Calculated properties

Formula  Space group  Case  Theory  Remark  Result
alpha-Al2O3  R-3c  Hg on Al's site, charge 0, spin 1/2, about C1 symmetry  DD-PBE0 on HSE06 geometries  -  total spin population on the Al atoms -0.01 electrons; total spin population on the Hg atoms 0.25 electrons; total spin population on the O atoms 0.76 electrons
the reaction SiH2I2* → SiHI2* + H* on Si-terminated tetragonal WSi2(112) precovered with 5.6 I per nm²  -  1.24 nm² cell  harmonic transition-state theory on rev-vdW-DF2  this method missed its lab check on clean surfaces' barriers; the surface itself rearranges; the layer has a lower arrangement that the search missed; the barrier may be too high, as the path starts above the reactants' lowest state; the layer rearranges into a higher form than its reference, and a lower one may exist; may include a further rebuilding of the surface; a lower path, on which other bonds change too, may exist  log10 of the rate constant of the forward reaction in s⁻¹ at 200 °C -11.3; log10 of the rate constant of the forward reaction in s⁻¹ at 300 °C -7.1; log10 of the rate constant of the forward reaction in s⁻¹ at 400 °C -4.2
amorphous ternary oxide containing indium and zinc in a mole ratio of 1 to 5  -  H atom (of a hydroxyl; nearest O at 0.994 and 1.66 Å; its O has Zn at 1.99 Å (which has 5 O), Zn at 2.03 Å (4 O), In at 2.57 Å (4 O)) at interstitial H (charge -1; as a hydroxyl; nearest metals Zn at 2.4 Å, Zn at 2.4 Å, Zn at 2.7 Å, Zn at 2.7 Å and Zn at 3.0 Å)  r²SCAN  such values missed their lab check, which had only other elements; a learned potential made the glass; it may ionize in a larger cell; metals trap two of the electrons, and in HSE06 such forms are almost never as stable as charge +1; includes a lasting rearrangement of the glass  ²H QCC (C_Q) 0.207 MHz; quadrupole asymmetry parameter η 0.07
C54-TiSi2(111) surface step SiH3CH3(a) → SiH2CH3(a) + H(a) (Si-terminated, 10.3 CH3/nm² preadsorbed)  -  surface cell area 1.36 nm²  harmonic transition-state theory on RPBE//rev-vdW-DF2  the layer has a lower arrangement that the search missed; the barrier may be too high, as the path starts above the reactants' lowest state; the surface itself rearranges; counts from the reactant's rearranged layer; may include a further rebuilding of the surface  log10 of the probability of reaction per impinging gas molecule at 300 °C, provided the layer does not block it -34.1
gaseous PH2(OtBu)  -  name: (tert-butoxy)phosphine  G0W0@ωB97X-D3(BJ)//ωB97X-D3(BJ)  not checked against measurements  IE of occupied level 14, numbered from the top with degenerate levels merged 20.7 eV; IE of occupied level 15, numbered from the top with degenerate levels merged 22.7 eV; IE of occupied level 16, numbered from the top with degenerate levels merged 25.5 eV; IE of occupied level 17, numbered from the top with degenerate levels merged 31.4 eV
interstitial H in amorphous In-Ga-Mg oxide (In:Ga:Mg = 1:1:1)  -  154-atom sample no. 1  HSE06 + transition-state theory with r2SCAN prefactors  a learned potential made the glass; the activation energy is too high, to judge by measurements on In-Ga-Zn oxides; corrected for the glass's own relaxation  trap-limited defect diffusivity at 100 °C as log10(D in cm²/s), EF at the CBM, trapping in charge state -1 -18.8; trap-limited defect diffusivity at 200 °C as log10(D in cm²/s), EF at the CBM, trapping in charge state -1 -14.9; trap-limited defect diffusivity at 300 °C as log10(D in cm²/s), EF at the CBM, trapping in charge state -1 -12.5; trap-limited defect diffusivity at 400 °C as log10(D in cm²/s), EF at the CBM, trapping in charge state -1 -10.8
WF6 adsorbed on bare tetragonal SrTiO3(001), SrO-ended  -  coverage 0.83 per nm², intact  ωB97M-V//r2SCAN+rVV10  not checked against measurements; the real surface's reconstruction is left out  adsorption energy (negative if bound) -4.65 eV
monoclinic Ga2O3  -  F dopant on an O site complexed with a Zn dopant on a Ga site, charge +1, spin 1/2, on the Ga site with 4 O at a mean 1.84 Å and the O site with 3 Ga at a mean 1.91 Å, about C1 symmetry, nucleus: Ga with 4 O at 1.82 to 1.88 Å, 3.21 Å from the atom with the most spin  r2SCAN on HSE06 geometries  the isotropic part lacks core polarization; in a test radical the isotropic part was over 25% off the all-electron value  gallium-69 contact hyperfine constant -35.5 MHz; ⁶⁹Ga anisotropic hyperfine parameter b (A∥ = a + 2b) 0.79 MHz